DFT results

| Crystal | Symmetry | Case | Method | Remark | Result |
|---|---|---|---|---|---|
| gas-phase dissociation CuCp(NMe3) → CuCp + NMe3 | - | - | PBE0-D3(BJ)//ωB97X-D3(BJ) | not checked against measurements | bond strength (BDE, 0 K) 1.54 eV |
| CoSi(100) slab with one Ti atom substituted at the Si site 0.6 Å below its Co/Si-terminated surface | - | - | rev-vdW-DF2 | this method missed its lab check on pure metals; the clean slab may be magnetic | energy to replace one silicon atom with titanium using the elemental solids as reservoirs -0.09 eV |
| corundum (aluminum(III) oxide) | - | H$_\text{i}$–F$_\text{O}$ center, q = +1, S = 1/2, approximately C1 symmetry | PBEsol on HSE06 geometries | this charge is never the stable one | spin population summed over all Al atoms 0.03 electrons; spin population summed over all F atoms 0.03 electrons; spin population summed over all H atoms 0.61 electrons; spin population summed over all O atoms 0.32 electrons |
| Si_Al at the Σ5(210)[001] STGB in RuAl (CsCl structure) | - | number of solute atoms per unit GB area = 0.84 nm⁻² | PBEsol + Landauer transport | the same calculation in r2SCAN missed its lab check on pure metals' clean boundaries; may not be converged | additional specific resistance due to the solute 0.1 fΩ m²; resistance-area product 1.80 fΩ m²; R̄ 70.6 %; areal Landauer conductance 0.3933 ×10¹⁵ S/m² |
| m-HfO$_{2}$(001) on a-SiO$_{2}$ | - | O atom (bonded to 2 Si at 1.63 Å with an angle of 135°; 4.0 Å from the defect's centre; 4.5 Å into the amorphous SiO2 from the interface) at interstitial H (charge +1; 6.7 Å into the amorphous SiO2 from the interface) in a stack | HSE06 ΔSCF | atoms' shifts narrowly missed their lab check; one small model of the interface | O 1s core-level shift relative to the same atom in the defect-free structure 0.78 eV |
| polar Pca2₁ phase of Hf$_{0.5}$Zr$_{0.5}$O$_{2}$ with 6.25 cat.% Fe and compensating vacancies on 1.56% of O sites | - | no applied stress, Hf$_{15}$Zr$_{15}$Fe$_{2}$O$_{63}$ quasirandom supercell (one configuration), homogeneous reversal via polar-spacer layer interchange | r2SCAN+rVV10 | not checked against measurements | energy difference between the reversed and initial states at fixed dopant positions 13.3 meV per formula unit; P$_{s}$ along c (ΔP/2) 49.2 μC/cm2 |
| F-exchanged Si(111):Cl (one Cl per top Si atom) with 2.6 Cl per nm² converted to F | - | 1.15 nm² surface cell | r2SCAN+rVV10 | this method missed its lab check on level shifts | E$_{vac}$(modified) − E$_{vac}$(unmodified), each relative to the potential deep in the slab 0.21 eV |
| amorphous hydrogenated silicon carbonitride (a-SiCN:H) containing 21 at.% hydrogen (Si$_{46}$N$_{32}$C$_{26}$H$_{28}$ model) | - | one triplet O2 molecule, bottleneck ring of one model cell (11 Si, 7 C, 4 N), center-to-nearest-atom distance 1.83 Å in the undisturbed glass, minimum contact distance 1.95 Å (O···H) | rev-vdW-DF2 on r2SCAN+rVV10 geometries | not checked against measurements; the glass is a bond-switching model; the search can miss sites where the gas takes an electron or reacts; for the intact gas, which may also react with the glass | permeation barrier (highest point on the lowest-barrier path through the glass, relative to the free gas) 0.45 eV; E$_{a}$ for diffusion (highest transition state on the easiest route through the glass vs. the most stable site) 0.72 eV |
| clean Ru(0001) vs. amorphous HfO$_{2}$ with 6.7 OH/nm² | - | initial uptake of tetrakis(dimethylamido)hafnium after the inhibitor 1,3-dimethylimidazol-2-ylidene (100 Pa; a layer with a one-molecule gap in each cell wherever it stays), gas-phase precursor at a pressure of 10 Pa | transition-state theory on optB88-vdW//r2SCAN+rVV10 (no better than guessing on published processes) | r2SCAN+rVV10 missed its lab check on sticking probabilities; first steps on ideal surfaces, not a film's selectivity; one patch of a glass that a learned potential made; this approach missed its lab check on selectivity; uptake on Ru(0001) is rough | log10[uptake rate on Ru(0001) / uptake rate on HfO$_{2}$] at 150 °C -12.5; log10[uptake rate on Ru(0001) / uptake rate on HfO$_{2}$] at 250 °C -12.1; log10[uptake rate on Ru(0001) / uptake rate on HfO$_{2}$] at 350 °C -11.8 |
| alpha-quartz silicon(IV) oxide | P3$_{2}$21, trigonal | O$_\text{i}$–Ge$_\text{Si}$ center, charge +1, spin 1/2, about C1 symmetry, nucleus: Si with 4 O at 1.57 to 1.76 Å, 2.47 Å from the atom with the most spin | DD-PBE0 on HSE06 geometries | - | net spin within the atom's Voronoi cell -0.003 electrons |
| gaseous Zr(NH2)4 | - | name: tetraamidozirconium | ωB97M-V//ωB97X-D3(BJ) | - | N 2p character of the vertically ionized orbital 95 %; RMS radius of the vertically ionized orbital 2.0 Å |
| amorphous Ga-Zn oxide (Ga:Zn = 2:1) | - | Zn atom (neighbours O at 1.93, 1.94 and 2.03 Å; nearest metal Ga at 2.64 Å; 3.05 Å from the defect) at an O vacancy holding one H (charge 0; as H on metal; the missing O was bonded to 2 Ga and 1 Zn; nearest metals Ga at 1.9 Å, Ga at 2.0 Å, Zn at 2.1 Å, Ga at 2.6 Å and Zn at 3.1 Å) | r²SCAN | a learned potential made the glass; this form is never the stable one in HSE06 | s-channel spin population in the atom's projector augmented-wave sphere 0.040 electrons; p spin population ρ$_{p}$ inside the atom's PAW sphere 0.047 electrons; d-projected spin population within the atomic PAW sphere 0.017 electrons |
| fragmentation of adsorbed SiHCH$_{3}$ into CH$_{3}$ and SiH adspecies on Si-terminated t-WSi$_{2}$(112) | - | - | rev-vdW-DF2 | this method missed its lab check; the surface itself rearranges | E$_{a}$ from the adsorbed reactant 1.04 eV |
| Si2=N• dangling bond near the Si$_{3}$N$_{4}$/Si(001) interface | - | depth in Si = 0.7 Å, relative to interface 1 | HSE | one site in one model | net magnetic moment (spin only) in charge state +1 0.00 μ_B; shortest interatomic distance from the N atom to a bonded neighbour, Si, charge state +1 1.675 Å; IAO partial charge on N (charge state +1) -1.02 e |
| single Cu adatom at a B-type step on Cu(111) with 50% Sn in the edge row, at every other site | - | - | transition-state theory on PBEsol with r2SCAN+rVV10's prefactor | the same calculation in r2SCAN+rVV10 missed its lab check on barriers; the adatom is metastable, as it's lower once it enters or rearranges the surface; the added element's arrangement is assumed | step-edge diffusion hop rate per path along the lower side of the step at 25 °C 1.1e+06 s⁻¹; step-edge diffusion hop rate per path along the lower side of the step at 100 °C 2.1e+07 s⁻¹; step-edge diffusion hop rate per path along the lower side of the step at 250 °C 6.2e+08 s⁻¹; step-edge diffusion hop rate per path along the lower side of the step at 400 °C 4e+09 s⁻¹ |
| bare Ru(0001) | - | reaction SiH2(NEt2)2 → SiH(NEt2)2* + H* (SiH2(NEt2)2 = bis(diethylamino)silane) at a full inhibitor layer of (dimethylamino)trimethylsilane (bound by SiMe3(NMe2) → SiC5H14N* + ½ H2; 1.9 per nm²), 1.57 nm² cell, gas at 10 Pa | transition-state theory on rev-vdW-DF2//r2SCAN+rVV10 | not checked against measurements; from a constrained structure, not a true saddle; the inhibitors move aside, over an unknown barrier; the rate leaves out the wait in a deeper state, so may be far too fast; the top may be a constrained point on the way into the layer; with estimated vibrations | activation energy for reaction out of the adsorbed state from the Arrhenius equation at 250 °C 0.74 eV; decadic logarithm of the rate coefficient in s⁻¹ for reaction out of the adsorbed state at 250 °C 5.0; base-10 logarithm of the reverse rate coefficient in s⁻¹ at 250 °C -2.9; log10 of the reaction probability per impingement at T = 250 °C -10.5 |
| breaking of the silicon-silicon bond in Si(SiH$_{3}$)(OH)$_{2}$-SiH$_{3}$ (a molecular model of silicon) by the HF$_{2}$⁻ ion in water | - | associative attack at 1 molar etchant, with 3 more water molecules included explicitly | r2SCAN-D4/SMD//B3LYP-D4 | this method missed its lab check | largest free energy barrier at 25 °C measured from the reactants or any preceding minimum 43.9 kJ/mol; log10 k (Eyring, per bond, k in s⁻¹, 25 °C, 1 M etchant) 5.1 |
| Sn$_{3}$ZnZr$_{5}$ | P6$_{3}$/mcm, hexagonal | cell and coordinates from the r²SCAN meta-GGA | PBEsol + Boltzmann transport with a constant mean free path | the same calculation in r2SCAN missed its lab check; so anisotropic that a polycrystal's value can lie far from the mean | Hall carrier concentration n$_{H}$ at 295 K (from the magnitude of the mean R$_{H}$) 2.42 ×10²² cm⁻³; Hall mobility at 295 K divided by the mean free path in nm 1.21 cm²/(V s) |
| the gas-phase ion-pair formation e⁻ + SiF3Br → SiF3⁺ + Br⁻ + e⁻ | - | - | ωB97M-V//ωB97X-D3(BJ) | not checked against measurements | E$_{th}$ (thermochemical, 0 K) 10.02 eV |
| diamond (carbon) | - | Ni$_\text{C}$, total magnetic moment 2 μB for q = 0 and 3 μB for q = -1 | HSE | the spin is unsure; such values missed their lab check | PL FWHM (0 K, electron capture, initial charge 0) 0.24 eV; free-to-bound emission linewidth at 0 K (hole capture in charge state -1) 0.22 eV |
| reaction Al(hfac)(CH3)* → Al(hfac)* + CH3* on Al-terminated θ-CuAl2(001) | - | hfac: hexafluoroacetylacetonate | optB88-vdW//rev-vdW-DF2 | this method puts whole depositions too far uphill | ΔE of reaction with adsorbates at infinite separation 1.05 eV |
| C49 HfSi2(001) with a flat, clean surface | - | primitive surface cell | r²SCAN | - | surface interlayer relaxation Δd$_{12}$/d$_{0}$ (negative for contraction) -2.8 % |
| one Cr atom on a free-standing trigonal-prismatic (1H) MoSe$_{2}$ monolayer with two adjacent Se top-bottom pairs missing | - | - | r2SCAN+rVV10 | not checked against measurements; assumes that the spin changes freely; leaving the opening costs more | activation energy for penetration of the sheet from the site where it lands 0.32 eV; penetration barrier through the sheet from the most stable site 0.43 eV |
| a-In–Ga–Zn–O with cation ratio In:Ga:Zn = 4:1:1 | - | H atom (neighbours Zn at 1.61 Å (which has 3 O), In at 1.82 Å (4 O); nearest O at 2.25 and 2.49 Å) at interstitial H (charge -1; as H on metal; nearest metals Zn at 1.6 Å, In at 1.8 Å, In at 3.0 Å, Ga at 3.2 Å and In at 3.2 Å) | r²SCAN | such values missed their lab check, which had only other elements; a learned potential made the glass; usually not the lowest form at this charge | ²H NMR quadrupolar coupling parameter C_Q 0.062 MHz; electric field gradient asymmetry parameter 0.62 |
| clean (110) surface of molybdenum | - | reaction MoO2Cl2 → MoOCl2* + O* at a full inhibitor layer of HCOOH (bound by HCOOH → CHO2* + ½ H2; 7.2 per nm²), at a gas pressure of 10 Pa, in a 1.54 nm² simulation cell | transition-state theory on rev-vdW-DF2//r2SCAN+rVV10 | not checked against measurements; from a constrained structure, not a true saddle; the adsorbed precursor is ionized, so this holds only at about one per cell; the product can fall back, so it assumes a further step that takes 1 s; with estimated vibrations | log10 of the net rate per site in s⁻¹ at 250 °C, for this reaction in the absence of competing ones -11.5; log10 of the net rate per site in s⁻¹ at 400 °C, for this reaction in the absence of competing ones -12.2; log10 of the net rate per site in s⁻¹ at 550 °C, for this reaction in the absence of competing ones -12.5 |
| dissociation of CH$_{2}$ClCH$_{2}$Cl into CH$_{2}$ClCHCl and H in the gas phase | - | parent molecule: 1,2-dichloroethane | r2SCAN-D4//ωB97X-D3(BJ) | not checked against measurements | bond strength (BDE, 0 K) 3.85 eV |
| wurtzite Al0.75Sc0.25N with O on 6.25% of the anion sites and compensating vacancies on 2.08% of the cation sites | - | stress-free, one quasi-random Al35Sc12N45O3 cell | GGA-PBEsol | the same calculation in r2SCAN+rVV10 missed its lab check | k_t² 15.7 % |
| Ru-site Cl at the commensurate RuAl(110)/TaN(0001) heterointerface, with TaN in the WC structure type and Ta-terminated | - | 1 solute per 1.51 nm², 6:10 surface unit cell match, twist angle 24.7°, TaN strain 1.6% and -0.5% | RPBE | not checked against measurements; an idealized interface, with no sites tried inside the TaN | lowest segregation energy, referenced to a substitutional site in bulk RuAl (negative values favour segregation) -0.56 eV |
| C-type yttrium sesquioxide | - | H$_\text{i}$–F$_\text{O}$ center, energetically preferred configuration in each charge state | DD-r2SCAN | the supercell may bias an open shell's anisotropy; not checked against measurements | min. slope of formation energy vs. (001) biaxial tensile strain across orientational variants of the defect, q = -1, E$_{F}$ = VBM -74 meV/%; maximum dE_f/dε over defect orientations for biaxial tensile strain in the (001) plane, q = -1, E$_{F}$ at the VBM -45 meV/%; dE_f/dε for uniaxial stress ∥ [110] (ε > 0 in tension, q = -1, E$_{F}$ = E$_{VBM}$, min. over orientations) -40 meV/%; max ∂E$_{form}$/∂ε for [110] uniaxial stress, tension positive, maximum taken over orientations, charge state q = -1, ε$_{F}$ = VBM 4 meV/% |
| hawleyite (cadmium monosulfide) | - | H$_\text{S}$ | r2SCAN with HSE06 band edges | this method missed its lab check | q$_{max}$ (stable charge states) 1 e; lowest stable defect charge state 0.00 e |
| monoclinic hafnium(IV) oxide | - | H$_\text{i}$–Sn$_\text{Hf}$ center, charge 0, spin 1/2, about C1 symmetry, nucleus: O with 3 Hf at 2.11 to 2.25 Å and 1 Sn at 2.18 Å, 2.18 Å from the atom with the most spin | PBEsol on HSE06 geometries | this charge is never the stable one | ¹⁷O A$_{iso}$ -45.7 MHz; ¹⁷O dipolar hyperfine coupling T (A∥ = a$_{iso}$ + 2T) -5.68 MHz; electric quadrupole interaction constant eQV_zz/h of O-17 -1.97 MHz; net spin within the atom's Voronoi cell 0.047 electrons |
| an isolated pair of neutral Be and Na atoms | - | lowest electronic state found | scalar-relativistic r2SCAN | - | energy of the HOMO with the atoms 0.05 Å apart -6.77 eV; energy of the HOMO with the atoms 0.07 Å apart -6.15 eV; energy of the HOMO with the atoms 0.1 Å apart -5.77 eV; energy of the HOMO with the atoms 0.125 Å apart -5.88 eV; energy of the HOMO with the atoms 0.15 Å apart -5.70 eV; energy of the HOMO with the atoms 0.2 Å apart -5.51 eV |